First-principles data

crystal  case  functional  remark  thermochemical onset at 0 K [eV]
the gas-phase dissociative ionization e⁻ + BBr3(CO) → BBr3⁺ + CO + 2 e⁻  -  PBE0-D3(BJ)//ωB97X-D3(BJ)  not checked against measurements  10.46
dissociative electron ionisation of an isolated GaCl(NH2)2 molecule into Ga(NH2)2⁺, atomic chlorine and 2 outgoing electrons  -  PBE0-D3(BJ)//ωB97X-D3(BJ)  not checked against measurements  11.13
process AuH(g) + e⁻ → Au(g) + H⁺(g) + 2e⁻  -  ωB97M-V//ωB97X-D3(BJ)  not checked against measurements  16.40
gas-phase dissociative electron attachment e⁻ + TeEtF → TeF + C2H5⁻  -  B2GP-PLYP-D3(BJ)//ωB97X-D3(BJ)  not checked against measurements  2.53
gas-phase dissociative electron attachment e⁻ + Al(iPr) → Al + iPr⁻  -  B2GP-PLYP-D3(BJ)//ωB97X-D3(BJ)  not checked against measurements  2.87
gas-phase dissociative ionization e⁻ + Au(PMe3) → Au⁺ + PMe3 + 2 e⁻  -  ωB97M-V//ωB97X-D3(BJ)  not checked against measurements; unsure, as CCSD(T) disagrees  10.13
gas-phase dissociative electron attachment e⁻ + AlMePh → AlPh⁻ + CH3  -  CCSD(T)//ωB97X-D3(BJ)  not checked against measurements  1.56
the gas-phase dissociative ionization e⁻ + TaF5(py) → TaF4(py) + F⁺ + 2 e⁻  py: pyridine  ωB97M-V//ωB97X-D3(BJ)  not checked against measurements  23.72
gas-phase dissociative electron attachment e⁻ + SnMe3(OH) → SnMe3⁻ + OH  -  r2SCAN-D4//ωB97X-D3(BJ)  not checked against measurements  2.42
gas-phase EI fragmentation pathway Ni(PF3)3 + e⁻ → [Ni(PF3)2]⁺ + PF3 + 2e⁻  -  PBE0-D3(BJ)//ωB97X-D3(BJ)  not checked against measurements; the double hybrid and the other functionals disagree  8.80
gas-phase ion-pair process e⁻ + P(NH2)3 → P(NH2)2⁺ + NH2⁻ + e⁻  -  CCSD(T)//ωB97X-D3(BJ)  not checked against measurements  8.81
dissociative attachment of a free electron to SiHF (gas phase, products SiF⁻ and H)  -  r2SCAN-D4//ωB97X-D3(BJ)  not checked against measurements  1.99
gas-phase ion-pair formation e⁻ + Zr(tBu)Cl3 → ZrCl3⁻ + tBu⁺ + e⁻  -  r2SCAN-D4//ωB97X-D3(BJ)  not checked against measurements; a ground state's spin is unsure  7.92
the gas-phase dissociative ionization e⁻ + B2Cl4 → BCl2BCl + Cl⁺ + 2 e⁻  parent molecule: diboron tetrachloride  ωB97M-V//ωB97X-D3(BJ)  not checked against measurements  17.72
dissociative electron attachment to gas-phase SrCl2 yielding Cl⁻ and SrCl  -  r2SCAN-D4//ωB97X-D3(BJ)  not checked against measurements  1.34
gas-phase dissociative electron attachment e⁻ + GeHMe2Cl → GeHMeCl⁻ + CH3  -  CCSD(T)//ωB97X-D3(BJ)  not checked against measurements  1.30